Simulation summary

Q: What does r²SCAN+rVV10 give for YbSbI6 (C2, #5)?
A: The largest sphere-integrated spin magnetic moment is 0.60 μ_B.

Q: What does r²SCAN+rVV10 shifted to the HSE06 gap give for Sn5TeSe4 (I4, #79)?
A: The computed offset of the absorption onset above the band gap is 0.04 eV, the direct absorption onset at α = 10 μm⁻¹ is 0.62 eV, the α at 589 nm (direct transitions only) is 82 per μm and the theoretical maximum power conversion efficiency of a 0.5 μm thick solar cell from direct absorption is 16.0 %.

Q: What does r2SCAN give for VCr2AlS6 (R3, #146)?
A: The dE_g/dP is -6.1 meV/GPa, the computed dE_g/d ln V is 0.63 eV, the computed dE_g^dir/d ln V is 0.53 eV, the volume dependence of the magnetic moment, ∂ln m/∂ln V is 0.41 and the B is 104 GPa.

Task: estimate the r²SCAN+U+rVV10 result for Cs2NiICl6 (I4/mmm).
Answer: modulus of the Ni atomic spin moment with SO coupling 1.44 μ_B and modulus of the I atomic spin moment with SO coupling 0.20 μ_B

Task: estimate the r²SCAN+rVV10 result for C8H8Br2 (P2_1/c, #14).
Answer: computed band gap 3.82 eV

Q: What does r²SCAN+rVV10 give for Bi3Y5 (P6_3/mcm, #193)?
A: The Y 4d partial density of states at the Fermi level per eV per Y atom is 0.86, the Bi 6s partial density of states at the Fermi level per eV per Bi atom is 0.006 and the Bi 6p partial density of states at the Fermi level per eV per Bi atom is 0.067.

Q: What does r²SCAN+U give for PuMnNaCl6 (P-31c, #163)?
A: The modulus of the Mn atomic spin moment with SO coupling is 4.50 μ_B and the modulus of the Pu atomic spin moment with SO coupling is 4.56 μ_B.

Q: What does r2SCAN give for Ca2Au2Ga (C2/m)?
A: The Ca 3d partial density of states at the Fermi level per eV per Ca atom is 0.50, the Au 5d partial density of states at the Fermi level per eV per Au atom is 0.082, the Ga 4s partial density of states at the Fermi level per eV per Ga atom is 0.042 and the Ga 4p partial density of states at the Fermi level per eV per Ga atom is 0.95.

Task: estimate the r2SCAN result for AlSrBa (Cmcm, #63).
Answer: first-neighbor distance r(Al–Al) 2.68 Å, Sr–Al nearest-neighbor distance 3.59 Å and Ba–Al nearest-neighbor distance 3.60 Å

Task: estimate the r2SCAN result for Y5Pt2O12 (C2/m).
Answer: volume dependence of the magnetic moment, ∂ln m/∂ln V 0.06 and B 161 GPa

Task: estimate the r2SCAN result for Rh4Ni3Fe2 (C2/m, #12).
Answer: magnetization 1.22 T and electron spin polarisation at εF -26 %

Task: estimate the r2SCAN result for In2Zn2Sr (I4/mmm, #139).
Answer: spectral position of the reflectivity minimum 480 nm and reflectance R(λ_dip) 53 %

Task: estimate the r2SCAN result for Sn4Pd3La2Ge (P-4m2, #115).
Answer: R at λ = 450 nm 50 %, R at λ = 550 nm 52 %, R at λ = 633 nm 56 % and R at λ = 650 nm 57 %

Q: What does r2SCAN give for Al2Pt4La3 (C2/m, #12)?
A: The Pt–Al nearest-neighbor distance is 2.54 Å and the La–Pt nearest-neighbor distance is 2.97 Å.

Q: What does r2SCAN give for 99Ru Mössbauer spectroscopy of Ru5HfSc4 (P4/mmm, #123)?
A: The mean IS (vs. metallic Ru) is -0.11 mm/s.

Task: estimate the r²SCAN+U result for SrMnS2O8 (R-3, #148).
Answer: magnetic moment at the Mn site 4.33 μ_B

Task: estimate the r²SCAN+rVV10 result for FrAsSe3 (P2_1, #4).
Answer: effective mass of holes in a direction inclined at 20° to [101] 2.0 m_0, hole eff. mass (b direction) 2.1 m_0 and effective mass of holes in a direction inclined at 10° to [10−1] 4.3 m_0

Q: What does r2SCAN give for LiYGe2O6 (C2/c)?
A: The enthalpy of formation is -2.44 eV/atom.

Q: What does r2SCAN give for Ru8ScY3 (R3m, #160)?
A: The magnetization is 0.080 T and the electron spin polarisation at εF is -38 %.

Task: estimate the r2SCAN result for CoZrHf2 (P4/mmm, #123).
Answer: magnetic moment at the Hf site -0.04 μ_B and magnetic moment at the Co site 1.46 μ_B

Q: What does r²SCAN+rVV10 shifted to the HSE06 gap give for USr2Cs3S6 (C2/m, #12)?
A: The long-wavelength limit of the optical refractive index n∞ is 2.05, the ε_inf is 4.19, the RI at 589 nm is 2.13, the long-wavelength birefringence is 0.022, the birefringence value (Δn) at λ = 589 nm is 0.029 and the V-number is 17.

Task: estimate the r²SCAN+U result for Ti2O3F (Pmn2_1, #31).
Answer: volume dependence of the magnetic moment, ∂ln m/∂ln V 0.26 and B 179 GPa

Task: estimate the r2SCAN result for Zn2Pt6Pd (C2/m, #12).
Answer: Pd 4d orbital occupancy per atom 9.3, band center ε_4d − EF of occupied Pd states -3.05 eV, Pt 5d orbital occupancy per atom 9.1, band center ε_5d − EF of occupied Pt states -3.14 eV, Zn 3d orbital occupancy per atom 10 and band center ε_3d − EF of occupied Zn states -7.20 eV

Task: estimate the r²SCAN+rVV10 result for NbAsSe5 (P2_1/m, #11).
Answer: Nb 4d orbital occupancy per atom 4.0, band center ε_4d − EF of occupied Nb states -3.46 eV, As 4s orbital occupancy per atom 1.9, band center ε_4s − EF of occupied As states -10.38 eV, As 4p orbital occupancy per atom 2.7 and Se 4p orbital occupancy per atom 4.2